compound; symmetry; case; functional; remark; result
amorphous indium gallium oxide with an atomic In:Ga ratio of 1:2; -; "O atom (bonded to 2 In and 2 Ga; 2.23 Å from the defect) at an O vacancy holding one H (charge -1; as H on metal; the missing O was bonded to 1 In and 3 Ga; nearest metals Ga at 1.4 Å, Ga at 2.0 Å, Ga at 2.3 Å, In at 3.1 Å and Ga at 3.3 Å)"; HSE06 on r2SCAN geometries; "such values missed their lab check; a learned potential made the glass; metals trap two of the electrons, and in HSE06 such forms are almost never as stable as charge +1"; oxygen-17 quadrupolar coupling C_Q 3.30 MHz
MgZnO₂; No. 26; Cr-on-Zn substitution (Cr_Zn), atomically ordered alloy; HSE06 hybrid DFT; this method missed its lab check; "most positive thermodynamically stable charge state 2 e; lowest stable charge state 0.00 e"
amorphous HfO₂ with a surface OH density of 6.7 nm⁻²; -; "Hf atom (in C12H33HfN4; bonded to 4 N, and to 2 O of the surface) of reacted Hf(NEtMe)4 (turned into C12H33HfN4 (with H from the slab, on O)), surface concentration Γ = 0.42 nm⁻²"; r2SCAN+rVV10; "one small patch, and a learned potential made the glass; other products may be lower"; "minimum bond distance r_min(Hf–N) 2.07 Å; longest Hf-N bond distance 2.59 Å; shortest Hf–O bond length to the surface 2.14 Å; longest Hf–O bond length to the surface 2.29 Å; height z (z = 0 at the top heavy atom of the adsorbate-free surface) 1.2 Å"
clean Mo(110) surface; -; "C atom (bonded to H and 2 C, and to Mo of the surface; C-C 1.44 to 1.47 Å, C-surface Mo 2.17 Å; one of 3 alike) of intact adsorbed NiCp2, surface concentration Γ = 0.89 nm⁻²"; RPBE ΔSCF on r2SCAN+rVV10 geometries; "its lab check passed, but had no case like this; partly dissociated, with a bond stretched by over 18%; at best metastable, as a reacted form is lower"; binding energy of the C 1s photoemission line (zero at the Fermi level, calibrated using one measured line) 283.94 eV
4H-SiC; No. 186; F-C pair (Fᵢ–Cᵢ), 4H polytype, charge -2, Cs symmetry, local vibrational mode: the only one found about its light atoms, mainly a stretch of C-C; RPBE at r2SCAN's lattice; further local modes may be missing; harmonic vibrational wavenumber 1267 1/cm
amorphous indium gallium oxide with an atomic In:Ga ratio of 2:1; -; "In atom (bonded to 6 O; 3.32 Å from the defect) at an O vacancy with one H 4.4 Å away (charge +1; as H on metal; the missing O was bonded to 1 In and 2 Ga; the metals nearest to the vacant site are Ga at 2.1 Å, Ga at 2.5 Å, In at 2.7 Å, In at 3.1 Å and Ga at 3.2 Å)"; LAK on r2SCAN geometries; "such values missed their lab check, which had only other elements; a learned potential made the glass"; QCC C_Q for In-115 -225 MHz
clean Al(111) surface; -; "C atom (bonded to 3 F and C; one of 2 alike) of intact adsorbed hexafluoroacetylacetone (enol), surface concentration Γ = 0.91 nm⁻²"; r2SCAN ΔSCF on r2SCAN+rVV10 geometries; its lab check passed, but had no case like this; binding energy of the C 1s photoemission line (zero at the Fermi level, calibrated using one measured line) 292.11 eV
Ru_2 cluster supported on a MoTe₂ monolayer; -; best structure from the search, no reaction with the substrate; HSE06+D3(BJ)//r2SCAN+rVV10; "the same calculation in r2SCAN+rVV10 missed its lab check; an atom lies within the surface; includes the cost of raising sunken adatoms to the surface; rests on an intact structure that is metastable against reacting with the surface; the program warned about an electronic state; the flat form isn't level"; "binding energy per atom relative to isolated adatoms (positive = bound) -1.24 eV; E_(N−1) + E_1 − E_N (adsorbed clusters and isolated adatom) -2.48 eV"
OH adsorbed on GaN(10-10), with one NH2 on each top Ga and one H on each top N; -; coverage 1.01 per nm², intact; r2SCAN+rVV10; at best metastable, as a reacted form is lower in r2SCAN+rVV10; "deformation energy of the surface 1.68 eV; energy cost of distorting the adsorbate from its free geometry to its adsorbed geometry 0.01 eV; adsorbate-surface interaction energy E_int at the adsorbed geometry -2.61 eV; E_ads,nl (nonlocal dispersion part of the adsorption energy) -0.11 eV; ΔE_ZPE on adsorption 0.10 eV; ω_max of the adsorbate (harmonic) 3829 1/cm"
reaction Si2H6* + F* → SiH3SiH2* + HF* on Si-terminated IrSi(011) (axes b < a < c) precovered with 5.1 F per nm²; -; 1.57 nm² surface supercell; r2SCAN+rVV10//rev-vdW-DF2; "the same calculation in rev-vdW-DF2 missed its lab check on clean surfaces' barriers; a bond is so stretched that an adsorbate may be little more than its pieces; the barrier may be too high, as the path starts above the reactants' lowest state; the saddle has no imaginary mode on a rigid slab; DFT didn't follow the whole path"; E_a,rev (from separately adsorbed products) 2.49 eV
interstitial Ta in amorphous Al₂O₃; -; q = +4, midgap Fermi level, mean over the most stable site in each supercell; PBEsol on r2SCAN geometries; "not checked against measurements; a learned potential made the glass"; "solution energy relative to bulk Ta 1.44 eV; E_sol vs. isolated Ta atom -7.50 eV"
amorphous indium zinc oxide with an atomic In:Zn ratio of 1:3; -; "O atom (bonded to 2 In and 2 Zn; 3.90 Å from the defect) (the higher in coupling of 2 such) at an O vacancy with one H 4.1 Å away (charge -1; as H on metal; the missing O was bonded to 1 In and 3 Zn; the metals nearest to the vacant site are In at 1.4 Å, Zn at 1.8 Å, Zn at 2.1 Å, Zn at 2.7 Å and Zn at 3.3 Å)"; LAK on r2SCAN geometries; "such values missed their lab check; a learned potential made the glass; it may ionize in a larger cell; metals trap two of the electrons, and in HSE06 such forms are almost never as stable as charge +1"; oxygen-17 quadrupolar coupling C_Q 1.88 MHz
gas-phase conversion of Ta(CH₃O)I₄ to Ta(CH₃O)₂I₃ via protonolysis by CH₃OH with release of HI; -; -; PBE0-D3(BJ)//ωB97X-D3(BJ); the same calculation in ωB97M-V missed its lab check on transition metals' reaction enthalpies; reaction enthalpy ΔH_r (298 K) -42.1 kJ mol⁻¹
SiH3CH3 adsorbed on Si-terminated Mo3Si(110) precovered with 7.4 CH3 per nm²; -; 1.35 nm² cell; r2SCAN+rVV10//rev-vdW-DF2; "the same calculation in rev-vdW-DF2 missed its lab check on clean surfaces; the layer rearranges into a higher form than its reference, and a lower one may exist; the layer has a lower arrangement that the search missed"; "ΔE_ads (negative for stable adsorption) -0.47 eV; adsorption energy difference from the bare surface (positive if weaker) 1.08 eV"
alpha-Al₂O₃; -; Ta-on-Al substitution (Ta_Al), total magnetization (μB): 1 for q = -3, 0 for q = -4, metastable minimum for q = -4; HISS; "one charge is never the lowest (negative U); this method missed its lab check"; "(3−/4−) thermodynamic transition level above the valence band edge 8.89 eV; (3−/4−) thermodynamic transition level below the conduction band edge 0.55 eV"
dissociation of TaF₅* into TaF₄* and F* on the Al-terminated Al₃Ta(110) surface precovered with 17.2 Al atoms/nm²; -; 1.4 nm² surface supercell; harmonic transition-state theory on r2SCAN+rVV10//rev-vdW-DF2; "the same calculation in rev-vdW-DF2 missed its lab check on clean surfaces' barriers; may be too fast, as any rise to the separated fragments isn't counted"; "log10 of the rate constant of the forward reaction in s⁻¹ at 200 °C 9.0; log10 of the rate constant of the forward reaction in s⁻¹ at 300 °C 9.6; log10 of the rate constant of the forward reaction in s⁻¹ at 400 °C 10.0; log10 of the fraction of gas-phase collisions with the surface that lead to reaction at 300 °C 0.0"
OsAl; No. 221; Li impurity, Δμ_i ≤ 0 and vacancy E_f ≥ 0 as the only bounds on the rich limits, no limits from other compounds; RPBE on r2SCAN geometries; "the same calculation in r2SCAN missed its lab check; this route is in doubt"; "equilibrium activation energy Q for diffusion via Os vacancies in the Os-rich limit, measured from its lowest-energy site 3.76 eV; activation energy for Al-vacancy-mediated diffusion at equilibrium under Os-rich conditions, referenced to the most stable site 5.98 eV; activation energy for Os-vacancy-mediated diffusion at equilibrium under Al-rich conditions, referenced to the most stable site 3.04 eV; equilibrium activation energy Q for diffusion via Al vacancies in the Al-rich limit, measured from its lowest-energy site 8.15 eV"
a-Si₃N₄ surface model with 4.3 NH₂ sites and 4.3 NH sites per nm²; -; "etch step (*N)2SiF2 + HF(g) + H2O(g) → (*N)SiF3 + *NH + H2O(g) (HF breaking the Si-N back bond, with H2O as the proton's relay; once the site has reacted with 1 HF), reacting Si: initial d(Si-F) = 1.59, 1.60 Å, d(Si-N) = 1.71, 1.73 Å, 1.71 Å bond broken, 1.16 nm² supercell"; rev-vdW-DF2//r2SCAN+rVV10; "r2SCAN+rVV10 missed its lab check on barriers; its edge-sharing tetrahedra may be unusually reactive; one patch of a glass that a learned potential made; one site of one small amorphous model; the surface is metastable, as it has a lower form"; "TS energy relative to isolated reactants 0.10 eV; reverse activation barrier with respect to the adsorbed final state 1.30 eV"
an Al vacancy with added 3 H near the interface of amorphous Al2O3 on amorphous InGaZnO4; -; 1.8 Å into the amorphous Al2O3 from interface 1; r2SCAN meta-GGA; "one site in one model; not checked against measurements"; binding energy (positive if bound) relative to 3 separate atoms of interstitial H 5.2 Å into the amorphous Al₂O₃, Fermi level at the VBM of amorphous InGaZnO₄ 2.54 eV
wz-ZnS with a cation-site Cd concentration of 4.17%; -; unstressed, one Zn₄₆Cd₂S₄₈ SQS, uniform polarity inversion across the flat-layer hexagonal state; DFT (PBEsol); not checked against measurements; "ΔE_sw (switching barrier) 334.8 meV per formula unit; ΔE(reversed − initial), same dopant site occupancy 0.0 meV per formula unit; c-axis spontaneous polarization, half the polarization change on switching 63.9 μC cm⁻²"
bare surface of amorphous InGaZnO₄; -; "band of the umbrella of CH3 bonded to Al (the lower in wavenumber of 2 such; one mode per cell) at the reacting site before the step AlMe2* → AlMe* + Me* (earlier: AlMe3 monomer dissociates at its bond to Me), 1.2 nm² supercell"; DFT (PBEsol); "such values missed their lab check in r2SCAN+rVV10; one small patch, and a learned potential made the glass"; ω_harm 1094 1/cm
amorphous SiO2 with 4.1 OH per nm²; -; band of the O-H stretch of OH bonded to Hf (one mode per cell) at the reacting site after the step (O)2HfCl2* + H2O → (O)2HfCl(OH)* + HCl (earlier: HfCl4 binds at O-H and loses Cl as HCl, then the grafted group loses Cl as HCl to another O-H), 1.5 nm² cell; rev-vdW-DF2; "such values missed their lab check in r2SCAN+rVV10; one small patch, and a learned potential made the glass; the product may have lower forms"; ω_harm 3761 1/cm
V_O centre in the near-interface region of the SiO₂/4H-SiC(11̄00) system; -; 1.3 Å deep in the a-SiO₂ layer measured from interface 1, bonded to 2 Si; r2SCAN meta-GGA; "one site in one model; shallow levels aren't counted"; charge state stable throughout the bandgap of 4H-SiC 0.00 e
6-atom Rh cluster on the bare m-ZrO₂(1̄11) surface; -; best structure from the search, no reaction with the substrate; DFT (PBEsol); the same calculation in r2SCAN+rVV10 missed its lab check; "E/atom above the bulk metal 1.96 eV; E_b/n relative to isolated gas-phase atoms (positive = bound) 4.71 eV; energy cost of dividing into two surface-bound clusters with 4 and 2 atoms 2.04 eV; energy cost of dividing into two surface-bound clusters with 3 and 3 atoms 3.37 eV"
free-standing (100) slab of antipolar orthorhombic (Pbca) Hf₀.₅Zr₀.₅O₂ with 6 cation layers; -; cations ordered in alternating Hf and Zr planes, 1 HF added to each face of the 27 Å² surface cell, Miller indices for a 10.0 × 5.2 × 5.1 Å cell; HSE06 on r2SCAN+rVV10 geometries; not checked against measurements; "surface energy σ (mean of both faces, relative to the crystal and free HF at 0 K) 0.50 J m-2; energy with respect to the bulk monoclinic (P21/c) phase and isolated HF at 0 K 193.4 meV per cation; parent-crystal ΔE vs. bulk monoclinic (P21/c) 55.4 meV per cation"
cubic Y₂O₃; No. 206; Sb-on-Y substitution (Sb_Y), Y site with O coordination number 6 and average bond distance 2.28 Å, supercell moment 0 μB for charge 0, 1 μB for charge -1, metastable atomic arrangement for charge 0; r2SCAN meta-GGA; "one charge is never the lowest (negative U); this method missed its lab check"; "(0/−) thermodynamic transition level above the valence band edge 3.80 eV; (0/−) thermodynamic transition level below the conduction band edge 0.87 eV"
Cl-covered Si(100)-p(2×1) with all dimers doubly occupied (one Cl per dimer Si); -; "B atom (in BH3; bonded to 3 H, and to 2 Si of the surface) of reacted BH3 (inserted into a surface Si-Si bond), surface concentration Γ = 0.85 nm⁻²"; PBEsol ΔSCF on r2SCAN+rVV10 geometries; "its lab check passed, but had no case like this; other products may be lower"; B 1s BE (vs. E_vac of the adsorbate-free surface, one-point calibration to experiment) 193.97 eV
amorphous In-Ga-Zn oxide (In:Ga:Zn = 5:1:3); -; "O atom (bonded to 3 In; 2.87 Å from the defect) at interstitial H (charge -1; as H on metal; nearest metals In at 1.8 Å, In at 1.9 Å, Zn at 2.7 Å, Zn at 3.4 Å and In at 3.4 Å)"; HSE06 on r2SCAN geometries; "such values missed their lab check; a learned potential made the glass; usually not the lowest form at this charge; includes a lasting rearrangement of the glass"; oxygen-17 quadrupolar coupling C_Q 4.18 MHz
Ga in place of one N atom 2.4 Å below the N-terminated ε-TaN(10-11) surface; -; -; r2SCAN+rVV10 on rescaled rev-vdW-DF2 geometries; the same calculation in rev-vdW-DF2 missed its lab check on pure metals; "defect formation energy of substitutional Ga at N site, μ_Ga from GaH₃(g) − 3/2 H₂, μ_N from NH₃(g) − 3/2 H₂ 4.96 eV; ΔE_seg (this site minus the equivalent site at 4.8 Å depth) -0.86 eV"
Si₂H₆* → SiH₃SiH₂* + H* on Ni-precovered, Si-terminated NiSi₂(111) (15.6 Ni/nm²); -; 1.15 nm² surface supercell; r2SCAN+rVV10//rev-vdW-DF2; "the same calculation in rev-vdW-DF2 missed its lab check on clean surfaces' barriers; the surface itself rearranges"; "E_a,rev (from separately adsorbed products) 0.24 eV; transition-state energy referenced to the vapor-phase reactant -2.84 eV"
WC; No. 187; Fe-on-C substitution (Fe_C); r2SCAN meta-GGA; not checked against measurements; solution energy of Fe relative to bulk Fe and diamond 6.80 eV
polar orthorhombic (Pca21) ZrO₂ with Ga on 6.25% of the cation sites and compensating vacancies on 1.56% of the O sites; -; on a (001) polar-phase template at +3% epitaxial strain, in its own energetically favored orientation, one Zr₃₀Ga₂O₆₃ quasirandom configuration; HSE06 on r2SCAN+rVV10 geometries; not checked against measurements; calculated energy band gap (counting any defect levels) 5.08 eV